{"compound": "zinc-blende AlP", "space_group": "F-43m", "system": "interstitial B, charge +1", "method": "HSE06 (partly with r2SCAN force constants) + T-matrix", "remark": "not checked against measurements; the defect's scattering is probably a little low; a charged defect's resonance can depend on the cell's size; from a small supercell, whose images affect the defect strongly", "lowest resonant phonon-scattering frequency (sharp or broad, from the scattering phase shifts) [THz]": 2.7}
{"compound": "bare Ni(111) substrate", "system": "ordered monolayer of the thiol C11H25NS (R-SH → RS* + ½ H2, R = 11-aminoundecyl), 5.5 molecules/nm², 2 per cell", "method": "rev-vdW-DF2", "remark": "this kind of calculation missed its lab check; such tilts were far too large", "mean tilt of the tails from the surface normal [degrees]": 21.5}
{"compound": "cobalt monosilicide", "space_group": "P213, No. 198", "system": "interstitial Br (Br_i) diffusion, on the way Br takes a site of Co and pushes that atom out, at the highest saddle for diffusion in three dimensions, Br next to 2 Co and 3 Si, host Co/Si displaced off the lattice sites", "method": "DFT (r2SCAN)", "shortest Br-Co distance [Å]": 2.04, "shortest Br-Si distance [Å]": 2.19, "distance of Br from the nearest ideal Co site (a vacated one) [Å]": 1.27, "distance of Br from the nearest vacated Si site [Å]": 1.5}
{"compound": "bare Ti(0001) substrate", "system": "ordered monolayer of the phosphonic acid C12H27O3P (R-PO(OH)2 → RPO3H* + ½ H2, R = dodecyl)", "method": "BEEF-vdW on rev-vdW-DF2 geometries", "remark": "not checked against measurements; r2SCAN+rVV10's magnetism here may be an artefact; a small difference, which magnifies errors; at one density or more, a packing that reacted further is lower, so the layer may not last; at one density or more, without spin, though the layer may be magnetic", "reaction energy per added molecule (on going from 3.37 to 3.85 per nm², negative if favourable) [eV]": -3.0}
{"compound": "reaction Al(CH3)2Cl* → Al(CH3)2* + Cl* on Al-terminated γ-TiAl(110) precovered with 17.5 Al per nm²", "system": "1.37 nm² surface supercell", "method": "r2SCAN+rVV10//rev-vdW-DF2", "remark": "the same calculation in rev-vdW-DF2 missed its lab check on clean surfaces' barriers; an adsorbed state may be short-lived; the slab's lower magnetic state isn't used", "activation barrier from the adsorbed reactant [eV]": 0.37}
{"compound": "one adsorbed Au atom at a close-packed step edge of Au(100)", "method": "transition-state theory on r2SCAN+rVV10", "remark": "this method missed its lab check on barriers", "rate per path of hopping along the step's foot (25 °C) [s⁻¹]": 87000, "rate per path of hopping along the step's foot (100 °C) [s⁻¹]": 2.7e+06, "rate per path of hopping along the step's foot (250 °C) [s⁻¹]": 1.4e+08, "rate per path of hopping along the step's foot (400 °C) [s⁻¹]": 1.3e+09}
{"compound": "GaAlAs2 (P-4m2) with Be on 3.12% of the Ga sites (3.4×10²⁰ cm⁻³)", "system": "ordered alloy, periodic array of neutral dopants, at the undoped r2SCAN lattice, no spin-orbit coupling", "method": "TASK on r2SCAN geometries", "remark": "the same calculation in HSE06 missed its lab check", "optical effective mass of the holes [m_e]": 0.470, "unscreened plasma energy [eV]": 1.00}
{"compound": "Al-O bond breaking by acid hydrolysis (H3O⁺, aqueous) in the Al(OH)F(H2O)-OAl(OH)2(H2O) cluster model of Al2O3", "system": "with 3 extra water molecules treated explicitly, 1 mol L⁻¹ etchant, via hydrolysis", "method": "ωB97M-V/C-PCM//B3LYP-D4", "remark": "this method missed its lab check; includes the metal's uptake of water; the metal may hold too few waters; forms with a further bridge, which can be much lower, were left out", "Gibbs energy of the product complex relative to the separated reactants (25 °C) [kJ/mol]": -54.7}